Simulation summary

Pt on Ge's site in rutile GeO2 in P42/mnm (charge +1, spin 1/2, about D2h symmetry, nucleus: Pt with 6 O at 1.91 to 1.95 Å, part of the defect and with the most spin) was studied in HSE06 (remark: transition-metal guests' couplings missed their lab check; much of the isotropic part may be the PAW potential's error; the orbital term is left out, and may be large), where its isotropic hyperfine interaction a_iso with platinum-195 equals -568 MHz.
An H atom (of a hydroxyl; nearest O at 0.996 and 1.71 Å; its O has Ga at 1.85 Å (which has 4 O), Ga at 1.90 Å (4 O)) at interstitial H (charge -1; as a hydroxyl; nearest metals Ga at 2.4 Å, Ga at 2.4 Å, Ga at 2.6 Å, Ga at 2.9 Å and Ga at 3.0 Å) in amorphous ternary oxide containing gallium and zinc in a mole ratio of 2 to 1 was studied in HSE06 on r2SCAN geometries (remark: such values missed their lab check, which had only other elements; a learned potential made the glass; metals trap two of the electrons; includes a lasting rearrangement of the glass), where its ²H NMR quadrupolar coupling parameter C_Q equals 0.201 MHz and its η (EFG) equals 0.11.
an O vacancy in the near-interface region of the SiO2/4H-SiC stack with polar interfaces, model 3 (0.6 Å into the amorphous SiO2 from interface 1, the Si face, (0001), of 4H-SiC against SiO2, total charge 0, reaction: Si-Si + H2 → Si-H + H-Si) was studied in RPBE (remark: one path at one site in one model; not checked against measurements), where its initial-state energy, E_IS, with the lone neutral site and H2 in the gas phase as the energy zero equals 0.12 eV, its energy of the transition state with respect to the neutral site plus free H2 equals 2.89 eV and its final-state energy on the reaction path, measured from the unreacted neutral site and isolated H2 equals 1.71 eV.
Decohesion at a (100) layer of palladium atoms substituting for molybdenum in Mo in Im-3m (2.52 Pd per nm² or 1 per 4 primitive cells of the plane, neutral cell, cut between atomic planes 1.58 Å apart) was studied in RPBE on rescaled r2SCAN geometries (remark: not checked against measurements; may be of another magnetic state), where its Griffith work of fracture after relaxation (both fracture surfaces together) equals 5.03 J/m².
The etch step *Sn + *OH + HBr(g) → *Sn-Br + H2O(g) (HBr turning OH into H2O) on hydroxylated rutile SnO2(110), with 4.7 terminal OH and 4.7 bridging OH per nm² (1.29 nm² cell) was studied in rev-vdW-DF2//r2SCAN+rVV10 (remark: not checked against measurements; a higher saddle may lie on the way; a lower path may exist; sensitive to the slab's thickness; the saddle covers only a later part of the step), where its ΔE‡ measured from the separated reactants equals -0.05 eV.
An O atom (bonded to 2 In, 1 Ga and 1 Zn; 2.40 Å from the defect) at interstitial H (charge +1; as a hydroxyl; nearest metals In at 2.7 Å, Zn at 2.7 Å, Zn at 2.8 Å, In at 2.8 Å and In at 2.9 Å) in amorphous phase of In-Ga-Zn-O with 4:1:1 cation stoichiometry was studied in LAK on r2SCAN geometries (remark: such values missed their lab check; a learned potential made the glass), where its ¹⁷O quadrupole coupling constant (C_Q) equals -1.84 MHz.
Within rev-vdW-DF2, the band of the symmetric Hf-N stretch of N bonded to two C and Hf (mixed with the rock of CH3 bonded to N; symmetric N-C stretch of CH3 bonded to N; one mode per cell) at the reacting site after the step Ge-H* + Hf(NMe2)4 → Ge-Hf(NMe2)3* + HNMe2 on dimerized Ge(100) slab (2×1 reconstruction, one terminal H per dimer atom) (1.3 nm² cell) (remark: the product may have lower forms) is found to have an average length of the stretching bonds of 2.014 Å.
The band of the skeletal bend at Si bonded to C, N and two O (mixed with the Si-C stretch of C bonded to two C and Si; the highest in wavenumber of 3 such; one mode per cell) at the reacting site after the step N-H* + SiPh(OMe)3 → N-SiPh(OMe)2* + MeOH on β-Si3N4(0001) with 6.0 NH2 and 6.0 NH per nm² (1.5 nm² cell) was studied in r2SCAN+rVV10 (remark: the product may have lower forms), where its relative contribution of the named vibration to the band equals 20 %.
Ce-alloyed polar Pca2₁ Hf0.5Zr0.5O2 with Ce on 12.5% of cation sites ((111) film at -2% biaxial strain, one quasi-random Hf14Zr14Ce4O64 cell, uniform polarization reversal with the polar and spacer layers swapping roles) was studied in PBEsol (remark: the same calculation in r2SCAN+rVV10 missed its lab check; real films switch at far lower fields), where its intrinsic coercive field from the maximum slope of the switching path, forward equals 6.5 MV/cm and its intrinsic switching field from the maximum slope of the energy path, backward equals 3.8 MV/cm.
Within HSE06, Ti on Ga's site with added H near the interface of amorphous Al2O3 on β-Ga2O3(-201) (2.3 Å into the β-Ga2O3 from interface 1) (remark: one site in one model; shallow levels aren't counted; its depth differs with its charge) is found to have a favoured charge state q at E_F = E_VBM of β-Ga2O3 of 2 e and a stable charge with the Fermi level at the CBM of β-Ga2O3 of 1 e.
The Ir_i defect in corundum (Al2O3) (charge 0, spin 1/2, about C1 symmetry, nucleus: Al with 5 O at 1.80 to 2.02 Å, 2.4 Å from the atom with the most spin) was studied in HSE06 (remark: this charge is never the stable one; the sign means little, as η is near 1), where its ²⁷Al C_Q equals 6.98 MHz and its quadrupole asymmetry parameter equals 0.93.
F_O-H_i in ZrSiO4 in I41/amd (charge -1, spin 1/2, about C1 symmetry) was studied in r2SCAN on HSE06 geometries, where its net unpaired spin on all fluorine atoms combined equals 0.02 electrons, its net unpaired spin on all hydrogen atoms combined equals 0.04 electrons, its net unpaired spin on all oxygen atoms combined equals 0.17 electrons, its net unpaired spin on all silicon atoms combined equals 0.03 electrons and its net unpaired spin on all zirconium atoms combined equals 0.74 electrons.
Within BEEF-vdW on rev-vdW-DF2 geometries, an ordered monolayer of C6H6O (R-OH → RO* + H*, R = phenyl, H* on a surface anion) on bare AlN(10-10) (2.59 molecules per nm², 2 per cell) (remark: this kind of calculation missed its lab check; such changes were mostly too negative) is found to have a vacuum level shift ΔE_vac on coating, excluding band bending of -0.75 eV.
Vacancy-mediated scandium diffusion in TiN in Fm-3m (on Ti's site, paired with a vacancy of Ti) was studied in optB86b-vdW on r2SCAN geometries (remark: not checked against measurements), where its solute–vacancy binding energy (positive = attractive) equals 0.02 eV.
An O atom (bonded to 2 In and 2 Zn; to 2 In and 1 Zn without the defect; 3.50 Å from the defect) at interstitial H (charge -1; as a hydroxyl; nearest metals Zn at 2.3 Å, Zn at 2.4 Å, In at 2.6 Å, Ga at 2.6 Å and Ga at 2.7 Å) in amorphous phase of In-Ga-Zn-O with 2:3:1 cation stoichiometry was studied in HSE06 on r2SCAN geometries (remark: such values missed their lab check; a learned potential made the glass; metals trap two of the electrons, and in HSE06 such forms are almost never as stable as charge +1; includes a lasting rearrangement of the glass), where its ¹⁷O quadrupole coupling constant (C_Q) equals 2.47 MHz.
An O atom (bonded to 2 In and 1 Zn; to 2 In and 2 Zn without the defect; 2.88 Å from the defect) at interstitial H (charge +1; as a hydroxyl; nearest metals In at 2.6 Å, In at 2.6 Å, In at 2.7 Å, Zn at 2.8 Å and Zn at 2.9 Å) in amorphous In-Zn oxide (In:Zn = 2:1) was studied in LAK on r2SCAN geometries (remark: such values missed their lab check; a learned potential made the glass), where its ¹⁷O quadrupole coupling constant (C_Q) equals 3.45 MHz.
the N-transfer step from adsorbed HCN to the Pt(111) surface, HCN* → CH* + N* was studied in optB88-vdW//rev-vdW-DF2 (remark: not checked against measurements), where its ΔE_r (each adsorbed species calculated separately) equals -0.36 eV.
the reaction MoO(NH2)Cl3* + H* → MoO(NH2)Cl2* + HCl* on Mo/N-terminated β-Mo2N(001) was studied in harmonic transition-state theory on RPBE//rev-vdW-DF2 (remark: a much lower path may exist; the path's real top is probably higher; only an estimate, as no saddle converged), where its log10(k_f/s⁻¹) at 200 °C, per site at unit coverages equals -38.6, its log10(k_f/s⁻¹) at 300 °C, per site at unit coverages equals -29.5, its log10(k_f/s⁻¹) at 400 °C, per site at unit coverages equals -23.1 and its log10 of the site-normalized backward rate constant in s⁻¹ at unit coverages, 300 °C equals -20.2.
the reaction SiH3CH3* → SiH2CH3* + H* on Si-terminated PtSi(011) (axes b < a < c) precovered with 15.8 Si per nm² (1.58 nm² cell) was studied in rev-vdW-DF2 (remark: the surface itself rearranges; the search may have missed a lower arrangement of the layer), where its length of the breaking Si-H bond in the transition state equals 1.88 Å, its magnitude of the TS imaginary frequency with the slab atoms held fixed equals 208 cm^-1, its net QTAIM charge on the adsorbate in the transition state equals -0.21 e and its ZPE difference between transition state and initial state equals -0.06 eV.
Within r2SCAN+rVV10, the reaction O-SiHMe(OEt)* + O3 → O-SiH(OEt)(OOOMe)* (oxidant's insertion; following O-H* + SiHMe(OEt)2 → O-SiHMe(OEt)* + EtOH; the grafted Si is bonded to one O of the surface) on hydroxylated α-cristobalite SiO2(101) with 4.9 single silanols per nm² (1.63 nm² cell) is found to have a new Si-O bond length in the product of 1.67 Å and a new C-O bond length in the product of 1.43 Å.
the reaction NiCp(NO)* → Ni(cyclo[CCHCHCHCH])(NO)* + H* on Ni/Si-terminated NiSi(010) (axes b < a < c) was studied in harmonic transition-state theory on optB88-vdW//rev-vdW-DF2 (remark: the same calculation in rev-vdW-DF2 missed its lab check on barriers; an adsorbate's ring lies on the surface, and has nearly left its metal), where its log10 of the site-normalized backward rate constant in s⁻¹ at unit coverages, 300 °C equals 0.1.
Within ωB97M-V//ωB97X-D3(BJ), gaseous Mo(EtCp) (name: (ethylcyclopentadienyl)molybdenum) is found to have an adiabatic electron affinity of 0.96 eV.
A free-standing 0.73 nm thick (100) film of PtAl in P213 (6 atomic layers, both faces Al/Pt-terminated and cut 0.92 Å above the next Al/Pt layer, with 4.2 F atoms/nm² adsorbed in an ordered layer on the top face, 300 K, current along the more conductive in-plane <100> axis) was studied in PBEsol on rescaled r2SCAN geometries (remark: not checked against measurements), where its Sharvin conductance per unit width with E_F shifted by -0.2 eV equals 3.49 G₀/nm, its Sharvin conductance per unit width with E_F shifted by -0.1 eV equals 3.32 G₀/nm, its Sharvin conductance per unit width with E_F shifted by +0.1 eV equals 3.65 G₀/nm and its Sharvin conductance per unit width with E_F shifted by +0.2 eV equals 4.07 G₀/nm.
NiCl2* → NiCl* + Cl* on δ-Ni2Si(100) (b < a < c), Ni-terminated, 11.5 H nm⁻² precoverage (1.05 nm² cell) was studied in optB88-vdW//rev-vdW-DF2 (remark: the same calculation in rev-vdW-DF2 missed its lab check on clean surfaces' barriers; the layer rearranges into a higher form than its reference, and a lower one may exist), where its reverse barrier referenced to the products adsorbed separately equals 0.88 eV.